| formula | space group | method | result |
|---|---|---|---|
| Pd2NdSi2 | I4/mmm | r2SCAN | field gradient Vzz (Pd) 1.26 ×10²¹ V/m²; field gradient's asymmetry (Pd) 0.00; quadrupole coupling size (Pd) 20.1 MHz; highest NQR line (Pd) 6.04 MHz; field gradient Vzz (Si) 1.33 ×10²¹ V/m²; field gradient's asymmetry (Si) 0.00 |
| Ti6AlSb2 | P-62m | r2SCAN | field gradient Vzz (Al) -1.88 ×10²¹ V/m²; field gradient's asymmetry (Al) 0.00; quadrupole coupling size (Al) 6.65 MHz; highest NQR line (Al) 2.00 MHz; field gradient Vzz (Sb) 5.02 ×10²¹ V/m²; field gradient's asymmetry (Sb) 0.00 |
| Zn3CuCa | Cmcm | r2SCAN | field gradient Vzz (Ca) -1.60 ×10²¹ V/m²; field gradient's asymmetry (Ca) 0.09; quadrupole coupling size (Ca) 1.58 MHz; highest NQR line (Ca) 0.339 MHz; field gradient Vzz (Cu) -3.27 ×10²¹ V/m²; field gradient's asymmetry (Cu) 0.37 |
| Ti4GeC2As | P-6m2 | r2SCAN | field gradient Vzz (As) -10.4 ×10²¹ V/m²; field gradient's asymmetry (As) 0.00; quadrupole coupling size (As) 77.9 MHz; highest NQR line (As) 38.9 MHz |
| Zn5CoSc6 | Cmmm | r2SCAN | field gradient Vzz (Co) -0.33 ×10²¹ V/m²; field gradient's asymmetry (Co) 0.96; quadrupole coupling size (Co) 3.36 MHz; highest NQR line (Co) 0.649 MHz |
| AuCsTe3 | C2/c | r2SCAN+rVV10 | field gradient Vzz (Cs) -2.79 ×10²¹ V/m²; field gradient's asymmetry (Cs) 0.82; quadrupole coupling size (Cs) 0.231 MHz; highest NQR line (Cs) 0.046 MHz |
| Fe4SrGe6 | I-42m | r2SCAN | field gradient Vzz (Sr) 5.99 ×10²¹ V/m²; field gradient's asymmetry (Sr) 0.21; quadrupole coupling size (Sr) 44.2 MHz; highest NQR line (Sr) 7.34 MHz; field gradient Vzz (Fe) -4.69 ×10²¹ V/m²; field gradient's asymmetry (Fe) 0.55 |
| ZnKRb2Br5 | I4/mcm | r2SCAN+rVV10 | field gradient Vzz (Rb) -3.91 ×10²¹ V/m²; field gradient's asymmetry (Rb) 0.17; quadrupole coupling size (Rb) 12.6 MHz; highest NQR line (Rb) 6.35 MHz; field gradient Vzz (K) -0.55 ×10²¹ V/m²; field gradient's asymmetry (K) 0.00 |
| Cu2CsI2Br | P21/m | r2SCAN+rVV10 | field gradient Vzz (Cs) 2.72 ×10²¹ V/m²; field gradient's asymmetry (Cs) 0.32; quadrupole coupling size (Cs) 0.225 MHz; highest NQR line (Cs) 0.048 MHz; field gradient Vzz (Cu) 2.22 ×10²¹ V/m²; field gradient's asymmetry (Cu) 0.96 |
| Y4ScSe5 | I4/m | r2SCAN | field gradient Vzz (Y) 0.77 ×10²¹ V/m²; field gradient's asymmetry (Y) 0.39; field gradient Vzz (Sc) 1.07 ×10²¹ V/m²; field gradient's asymmetry (Sc) 0.00; quadrupole coupling size (Sc) 5.70 MHz; highest NQR line (Sc) 1.22 MHz |
| SrCoSi2 | Cmcm | r2SCAN | field gradient Vzz (Sr) -6.54 ×10²¹ V/m²; field gradient's asymmetry (Sr) 0.80; quadrupole coupling size (Sr) 48.2 MHz; highest NQR line (Sr) 7.61 MHz; field gradient Vzz (Co) -3.01 ×10²¹ V/m²; field gradient's asymmetry (Co) 0.52 |
| ZnNi2 | C2/m | r2SCAN | field gradient Vzz (Zn) -1.16 ×10²¹ V/m²; field gradient's asymmetry (Zn) 0.45; quadrupole coupling size (Zn) 3.43 MHz; highest NQR line (Zn) 0.991 MHz |
| Ba2SiS | Cmcm | r2SCAN+rVV10 | field gradient Vzz (Si) -4.46 ×10²¹ V/m²; field gradient's asymmetry (Si) 0.70; field gradient Vzz (S) 1.05 ×10²¹ V/m²; field gradient's asymmetry (S) 0.24; quadrupole coupling size (S) 1.76 MHz; highest NQR line (S) 0.887 MHz |
| GaCu2Ca8 | Cm | r2SCAN | field gradient Vzz (Cu) 1.00 ×10²¹ V/m²; field gradient's asymmetry (Cu) 0.86; quadrupole coupling size (Cu) 5.30 MHz; highest NQR line (Cu) 2.95 MHz; field gradient Vzz (Ga) 2.84 ×10²¹ V/m²; field gradient's asymmetry (Ga) 0.05 |
| Mg2Pt2Zn3 | C2/m | r2SCAN | field gradient Vzz (Mg) 0.59 ×10²¹ V/m²; field gradient's asymmetry (Mg) 0.28; quadrupole coupling size (Mg) 2.86 MHz; highest NQR line (Mg) 0.844 MHz |
| Sc5InGa2 | I4/mcm | r2SCAN | field gradient Vzz (In) 2.06 ×10²¹ V/m²; field gradient's asymmetry (In) 0.00; quadrupole coupling size (In) 38.5 MHz; highest NQR line (In) 6.42 MHz; field gradient Vzz (Ga) 4.51 ×10²¹ V/m²; field gradient's asymmetry (Ga) 0.47 |
| GaZr4PN2 | P-6m2 | r2SCAN | field gradient Vzz (N) -0.11 ×10²¹ V/m²; field gradient's asymmetry (N) 0.00; quadrupole coupling size (N) 0.055 MHz; highest NQR line (N) 0.041 MHz |
| Pu3AgK4S8 | C2/m | r2SCAN+rVV10 | field gradient Vzz (Ag) 2.95 ×10²¹ V/m²; field gradient's asymmetry (Ag) 0.09 |
| SrPdGe2Si | I4mm | r2SCAN | field gradient Vzz (Sr) 2.41 ×10²¹ V/m²; field gradient's asymmetry (Sr) 0.00; quadrupole coupling size (Sr) 17.8 MHz; highest NQR line (Sr) 2.96 MHz; field gradient Vzz (Pd) -3.84 ×10²¹ V/m²; field gradient's asymmetry (Pd) 0.00 |
| Ti4C2AsTe | P-6m2 | r2SCAN | field gradient Vzz (Te) 1.97 ×10²¹ V/m²; field gradient's asymmetry (Te) 0.00 |
| CrTa2Ti | P4/mmm | r2SCAN | field gradient Vzz (Ti) 0.41 ×10²¹ V/m²; field gradient's asymmetry (Ti) 0.00; quadrupole coupling size (Ti) 2.44 MHz; highest NQR line (Ti) 0.523 MHz; field gradient Vzz (Ta) 3.28 ×10²¹ V/m²; field gradient's asymmetry (Ta) 0.00 |
| Cu5Pd6V | Cmmm | r2SCAN | field gradient Vzz (V) -1.19 ×10²¹ V/m²; field gradient's asymmetry (V) 0.70; quadrupole coupling size (V) 1.50 MHz; highest NQR line (V) 0.304 MHz |
| In2PtNi2Sc5 | P4/mbm | r2SCAN | field gradient Vzz (Ni) -3.58 ×10²¹ V/m²; field gradient's asymmetry (Ni) 0.77; quadrupole coupling size (Ni) 14.0 MHz; highest NQR line (Ni) 7.66 MHz; field gradient Vzz (In) -5.88 ×10²¹ V/m²; field gradient's asymmetry (In) 0.37 |
| Na2Pb2C3O9 | Amm2 | r2SCAN | field gradient Vzz (Pb) 3.25 ×10²¹ V/m²; field gradient's asymmetry (Pb) 0.55 |
| VMo7 | P4/mmm | r2SCAN | field gradient Vzz (V) -0.14 ×10²¹ V/m²; field gradient's asymmetry (V) 0.00; quadrupole coupling size (V) 0.180 MHz; highest NQR line (V) 0.039 MHz |
| Sn3V4Nb2C3 | C2/c | r2SCAN | field gradient Vzz (Nb) 2.10 ×10²¹ V/m²; field gradient's asymmetry (Nb) 0.12; quadrupole coupling size (Nb) 16.3 MHz; highest NQR line (Nb) 2.71 MHz |
| ZnAgRbSe2 | Cmme | r2SCAN+rVV10 | field gradient Vzz (Zn) 1.41 ×10²¹ V/m²; field gradient's asymmetry (Zn) 0.87; quadrupole coupling size (Zn) 4.17 MHz; highest NQR line (Zn) 1.13 MHz; field gradient Vzz (Se) 6.25 ×10²¹ V/m²; field gradient's asymmetry (Se) 0.71 |
| PuNa2Cs3Cl9 | P-3m1 | r2SCAN+U | field gradient Vzz (Na) 0.31 ×10²¹ V/m²; field gradient's asymmetry (Na) 0.00; quadrupole coupling size (Na) 0.787 MHz; highest NQR line (Na) 0.393 MHz |
| ZnAu2Ba6 | Fmmm | r2SCAN+rVV10 | field gradient Vzz (Zn) 0.99 ×10²¹ V/m²; field gradient's asymmetry (Zn) 0.57; quadrupole coupling size (Zn) 2.91 MHz; highest NQR line (Zn) 0.826 MHz |
| Na4Ga3Ge3O12BH4 | P-43n | r2SCAN | field gradient Vzz (Na) 0.134 ×10²¹ V/m²; field gradient's asymmetry (Na) 0.00; quadrupole coupling size (Na) 0.337 MHz; highest NQR line (Na) 0.168 MHz; field gradient Vzz (Ga) -0.47 ×10²¹ V/m²; field gradient's asymmetry (Ga) 0.00 |
| Au3TaTe4 | P-43m | r2SCAN+rVV10 | field gradient Vzz (Ta) 0.00 ×10²¹ V/m²; field gradient Vzz (Te) -15.9 ×10²¹ V/m²; field gradient's asymmetry (Te) 0.00 |
| ZnGeAsP | R3m | r2SCAN | field gradient Vzz (P) 9.03 ×10²¹ V/m²; field gradient's asymmetry (P) 0.00 |